When an O-O dimer formed by self-trapped holes (peroxide, defect charge +2) in a-InGaZnO4 prepared at a cooling rate of 3 K/ps is calculated with HSE06 (remark: a learned potential made the glass; not checked against measurements, and a related check on crystals missed), the std. dev. of the (+2/0) CTL over VBM sites is 0.16 eV and the standard deviation over sites at the valence band maximum of the transition level ε(+2/0) relative to the VBM is 0.13 eV.
When gamma2′-AuCd (r2SCAN-relaxed structure, b < a < c) is calculated with LAK + Boltzmann transport with a constant mean free path (remark: not checked against measurements), the [ρ(B) − ρ(0)]/ρ(0) (orbital, B ⊥ J, mean of three axes, Bλ = 100 T nm) is 1.4 %, the [ρ(B) − ρ(0)]/ρ(0) (orbital, B ⊥ J, mean of three axes, Bλ = 1000 T nm) is 31 %, the longitudinal orbital magnetoresistance Δρ/ρ at Bℓ = 100 T nm, averaged over three axes is 0.51 % and the longitudinal orbital magnetoresistance Δρ/ρ at Bℓ = 1000 T nm, averaged over three axes is 9.3 %.
When an O atom (bonded to 2 Ga and 1 Zn; 2.95 Å from the defect) at an O vacancy (charge +2; the missing O was bonded to 2 In and 1 Zn; nearest metals In at 2.3 Å, In at 2.4 Å, Zn at 2.8 Å, In at 2.8 Å and In at 3.1 Å) in amorphous In-Ga-Zn oxide (In:Ga:Zn = 2:1:2) is calculated with r2SCAN (remark: not checked against measurements; a learned potential made the glass; without the cell's charged background, about 0.2 eV higher per unit of positive charge; with the core hole its sign may differ), the initial-state O 1s core-level shift (CLS) from the mean O binding energy in the defect-free film is 0.31 eV and the O 1s binding energy shift in the initial-state approximation, relative to the same atom without the defect is 0.42 eV.
When zirconium-site strontium (Sr(Zr)) in zirconium oxide (ZrO2) (Pca21) is calculated with HSE06 (remark: the host's gap may be too narrow), the (0/2−) CTL above the VBM is 1.16 eV and the (0/2−) CTL below the CBM is 4.37 eV.
We ran rev-vdW-DF2 on one ruthenium atom adsorbed on the (0001) surface of ruthenium already carrying 5.9 iodine atoms per square nanometer (1.02 nm² surface supercell) (remark: this method missed its lab check on clean surfaces) and found that its E_f vs. bulk Ru is 1.51 eV and its shift in adsorption energy vs. the clean surface (positive if weaker) is 0.17 eV.
We ran r2SCAN on r2SCAN+rVV10 geometries on a C atom (bonded to O and Ru, and to 3 Mo of the surface; one of 3 alike) of intact adsorbed tricarbonyl(1,3-cyclohexadiene)ruthenium on clean Mo(110) surface (0.89 nm⁻² coverage) and found that its Bader effective charge of carbon in the ground state is -0.07 e, its QTAIM charge of C in the presence of the core hole, including the hole's charge is -0.64 e, its adsorbate Bader electron gain in the core-hole state (overstates charge transfer) is 1.03 and its peak-to-peak variation of the initial-state carbon 1s shift among like atoms is 0.11 eV.
When the F-for-O substitution in amorphous In-Ga oxide with 1 In to every 2 Ga (per-site values, averaged) is calculated with DD-PBE0 (remark: a learned potential made the glass; not checked against measurements), the energy of the oxygen vacancy filling reaction with half a molecule of F2 (defect charge 0 unfilled and +1 filled, Fermi level at the conduction band minimum, negative if favoured) is -3.83 eV and the energy of the oxygen vacancy filling reaction with half a molecule of F2 (defect charge +2 unfilled and +1 filled, Fermi level at the conduction band minimum, negative if favoured) is -5.07 eV.
We ran ωB97M-V//ωB97X-D3(BJ) on the gas-phase dissociation ZrF3(NMe2)⁺ → ZrF3⁺ + NMe2 (remark: not checked against measurements) and found that its dissociation energy D_0 is 3.27 eV.
When S trapped at a vacancy of Si in RuSi (Pm-3m) (S next to 8 Ru and 5 Si) is calculated with PBEsol on rescaled r2SCAN geometries (remark: not checked against measurements; the small cell strains the interstitial, raising its energy), the vacancy trapping energy of interstitial sulfur neglecting zero-point energy (positive when trapping is favorable) is 4.91 eV and the Eb(S–vacancy) for interstitial S (positive = bound, incl. r²SCAN ZPE) is 4.95 eV.
We ran B2GP-PLYP-D3(BJ)//ωB97X-D3(BJ) on dissociative electron attachment to gas-phase PH2Cl yielding PHCl⁻ + H (remark: not checked against measurements) and found that its thermochemical reaction threshold ΔE(0 K) is 1.81 eV.
We ran HSE06 on a missing silicon atom (V(Si)) in 3C-carborundum (N↑ − N↓ equivalent to 0 μB at q = 0 and 1 μB at q = -1, higher-lying local minimum at q = -1) (remark: the spin is unsure; may be a broken-symmetry spin state; such values missed their lab check) and found that its reorganisation energy λ for q = 0, starting at the q = -1 equilibrium geometry is 0.25 eV, its Huang–Rhys factor S for relaxation in charge state 0 from the geometry of charge state -1 is 3.9, its effective vibrational quantum ħΩ at charge 0 along the generalized coordinate Q between charge states 0 and -1 is 53 meV, its reorganisation energy λ for q = -1, starting at the q = 0 equilibrium geometry is 0.26 eV, its Huang–Rhys factor S for relaxation in charge state -1 from the geometry of charge state 0 is 4.0 and its effective vibrational quantum ħΩ at charge -1 along the generalized coordinate Q between charge states 0 and -1 is 53 meV.
When the gas-phase dissociative electron attachment e⁻ + ZrHF3 → ZrHF2⁻ + F is calculated with r2SCAN-D4//ωB97X-D3(BJ) (remark: not checked against measurements), the thermochemical reaction threshold ΔE(0 K) is 5.98 eV.
When acetylacetone (enol) adsorbed on OH-terminated amorphous HfO2 (6.7 OH nm⁻²) (1.19 nm² surface unit cell) is calculated with transition-state theory on optB88-vdW//r2SCAN+rVV10 (remark: not checked against measurements; one patch of a glass that a learned potential made), the kB T² d ln k_des/dT for molecular desorption at 250 °C is 1.33 eV, the lg(k_des/s⁻¹), molecular desorption, T = 150 °C is 2.2, the lg(k_des/s⁻¹), molecular desorption, T = 250 °C is 5.2, the lg(k_des/s⁻¹), molecular desorption, T = 350 °C is 7.3 and the lg(k_des/s⁻¹), molecular desorption, T = 450 °C is 8.7.
We ran HSE06 (partly with r2SCAN force constants) + T-matrix and Boltzmann transport on O on As's site in zinc-blende GaAs (F-43m) (charge -1, O relaxed off the site, no free-carrier scattering, 1e20 defects/cm³) (remark: the same calculation in r2SCAN missed its lab check on dopants that give free carriers; from a small supercell, whose images affect the defect strongly) and found that its lattice thermal conductivity at room temperature with defect scattering from the mass difference only is 39.5 W/m-K.
When the gas-phase reaction Ta(NtBu)(NEtMe)3 + NH3 → Ta(NtBu)(NH2)(NEtMe)2 + HNEtMe is calculated with r2SCAN-D4//PBE0-D3(BJ) (remark: not checked against measurements; the barrier from the reactants' complex may be much higher), the one-step activation enthalpy at 298 K relative to the separated reactants is 20.5 kJ/mol.
We ran r2SCAN-D4//ωB97X-D3(BJ) on the gas-phase dissociation HfCl → Hf + Cl (remark: not checked against measurements; an atom's spin-orbit lowering may be too small) and found that its bond dissociation energy at 0 K is 5.12 eV.
We ran scalar-relativistic CCSD(T) on a free pair of neutral silicon and tin atoms (lowest-energy state found, zero impact parameter, as a function of c.m. collision energy) (remark: not checked against measurements) and found that its r_min at 1 eV is 1.846 Å, its r_min at 3 eV is 1.743 Å, its r_min at 10 eV is 1.552 Å, its r_min at 30 eV is 1.307 Å, its r_min at 100 eV is 1.021 Å and its r_min at 300 eV is 0.791 Å.
We ran a collision-limit estimate on ωB97M-V//PBE0-D3(BJ) on the gas-phase reaction TeCl(NEtMe) → TeCl + NEtMe (remark: not checked against measurements; spin-orbit coupling is treated only roughly) and found that its log10 of an upper bound on the high-pressure rate constant in s⁻¹ at 200 °C is -1.9, its log10 of an upper bound on the high-pressure rate constant in s⁻¹ at 300 °C is 1.7 and its log10 of an upper bound on the high-pressure rate constant in s⁻¹ at 400 °C is 4.2.
When a Zn atom (bonded to 4 O; 3.80 Å from the defect) at an O vacancy holding one H (charge -1; as H on metal; the missing O was bonded to 1 Ga and 2 Zn; nearest metals Ga at 1.9 Å, Zn at 2.0 Å, Zn at 2.5 Å, Zn at 3.5 Å and Zn at 3.6 Å) in amorphous phase of In-Ga-Zn-O with 1:1:4 cation stoichiometry is calculated with LAK on r2SCAN geometries (remark: such values missed their lab check; a learned potential made the glass; metals trap two of the electrons, and in HSE06 such forms are almost never as stable as charge +1; includes a lasting rearrangement of the glass), the ⁶⁷Zn quadrupole coupling constant (C_Q) is -22.6 MHz.
We ran r2SCAN+rVV10//rev-vdW-DF2 on the reaction Al(dmap)* → Al* + dmap* on Al-terminated θ-CuAl2(001) (dmap: 1-dimethylamino-2-propoxide) (remark: this method puts whole depositions too far uphill) and found that its reaction energy relative to isolated adsorbed species, without coadsorbate interactions is -0.33 eV.
When an ordered monolayer of the sulfonic acid C6H6O3S (R-SO3H → RSO3* + H*, R = phenyl, H* on a surface anion) on Al2O3(0001) (α phase, clean surface) (surface density 3.41 molecules per nm², 2 in each cell) is calculated with rev-vdW-DF2, the average number of bonds formed with the substrate is 1.5 per molecule and the mean O_ads–Al_surf bond length is 1.84 Å.
We ran r2SCAN+rVV10//rev-vdW-DF2 on the reaction Mo(C6H6)* → Mo(cyclo[CCHCHCHCHCH])* + H* on Si-terminated hexagonal MoSi2(10-11) (remark: this method puts whole depositions too far uphill) and found that its reaction energy relative to isolated adsorbed species, without coadsorbate interactions is 0.16 eV.
When the Σ5 (670)/(9-20)[001] asymmetric tilt grain boundary in fcc Ir is calculated with PBEsol+SOC + Landauer transport (remark: the same calculation in r2SCAN missed its lab check), the AR is 0.670 fΩ m², the electron reflection coefficient R (mean), (670) side incidence is 56.3 %, the electron reflection coefficient R (mean), (9-20) side incidence is 56.5 % and the conductance per area from the Landauer formula is 0.8414 ×10¹⁵ S/m².
When a free pair of neutral aluminum and yttrium atoms (ΔE = E_pair − ΣE_atom, lowest electronic state identified) is calculated with scalar-relativistic LDA (remark: not checked against measurements), the pair interaction energy at an interatomic distance of 1.8 Å is 3.627 eV, the pair interaction energy at an interatomic distance of 2 Å is 0.995 eV, the pair interaction energy at an interatomic distance of 2.2 Å is -0.539 eV and the pair interaction energy at an interatomic distance of 2.4 Å is -1.487 eV.
We ran harmonic transition-state theory on rev-vdW-DF2 on the reaction COH* → OH* + C* on Ni/Si-terminated NiSi(010) (axes b < a < c) (remark: this method missed its lab check on barriers) and found that its log10(k1/s⁻¹), forward step, T = 200 °C is 8.3, its log10(k1/s⁻¹), forward step, T = 300 °C is 9.1, its log10(k1/s⁻¹), forward step, T = 400 °C is 9.6 and its common logarithm of the rate constant of the back reaction in s⁻¹ per site, at 300 °C and unit coverages is -1.9.
We ran DD-RSH-CAM on rhenium at the tin position in rutile stannic oxide (P4₂/mnm) and found that its zero-phonon line for hole capture in charge state +1 is 2.36 eV, its relaxation energy E_rel (hole capture, initial charge +1) is 0.86 eV, its ⟨ħω⟩ (h⁺ capture, initial q = +1) is 88 meV, its lower-bound Huang-Rhys factor for capture of a hole by the defect with charge +1 is 9.8, its classical barrier height Eb for nonradiative h⁺ capture at q = +1 is 0.66 eV and its peak emission energy Eem for hole capture at charge +1 (if radiative) is 1.50 eV.
We ran r2SCAN+rVV10 on N on W's site in free-standing monolayer WSi2N4 (remark: not checked against measurements) and found that its formation energy when neutral (from N2 gas and bcc W) is 10.00 eV.
When Y-doped layered hexagonal GaN (8.33% of cation sites, layers held flat) (-2% biaxial strain relative to the wurtzite phase's (0001) plane, one Ga44Y4N48 SQS cell) is calculated with r2SCAN (remark: not checked against measurements), the energy relative to the wurtzite film is 572.0 meV per formula unit.
When a surface Si atom (bonded to 4 N; 3.5 Å below the adsorbate-free surface's top heavy atom) beside reacted InMe3 (split into C2H6In (on N) and CH3 (on Si)) on non-crystalline Si3N4 functionalized with NH2 at 4.3 groups/nm² and NH at 4.3 groups/nm² (0.86 nm⁻² coverage) is calculated with r2SCAN on r2SCAN+rVV10 geometries (remark: one small patch, and a learned potential made the glass; the surface is metastable, as it has a lower form; other products may be lower), the Bader effective charge of silicon in the ground state is 3.06 e and the QTAIM charge of Si in the presence of the core hole, including the hole's charge is 2.97 e.
When the gas-phase dissociation AlCl3(py)⁺ → AlCl2(py)⁺ + Cl (py: pyridine) is calculated with ωB97M-V//ωB97X-D3(BJ) (remark: not checked against measurements), the dissociation energy D_0 is 1.04 eV.
We ran ωB97M-V/SMD//B3LYP-D4 on the aqueous cleavage of the Ge-S bond of Ge(OH)3-SGeH3 (a cluster model of sulfur-passivated germanium) by H2O2 (keeping its O-O bond) (with 3 extra explicit water molecules and 1 M etchant, via an associative route) (remark: this method missed its lab check) and found that its effective activation Gibbs energy at 25 °C (maximum rise above the lowest preceding minimum, reactants included) is 105.2 kJ/mol, its log10 of the Eyring rate constant per bond (s⁻¹) at 25 °C and 1 M etchant is -5.6 and its log_10 of the per-bond second-order Eyring rate constant (M⁻¹ s⁻¹) at 25 °C in the dilute limit is -5.6.
We ran rev-vdW-DF2 on the reaction Rh(CH2CHCH2)3* → Rh(CH2CHCH2)2* + CH2CHCH2* on Rh(111) precovered with 10.2 O per nm² (1.57 nm² cell) (remark: this method missed its lab check on clean surfaces' barriers; the path may rise further; any barrier to entering the layer is left out; only an estimate, as no saddle converged) and found that its apparent activation energy relative to the gas-phase reactant is -1.17 eV.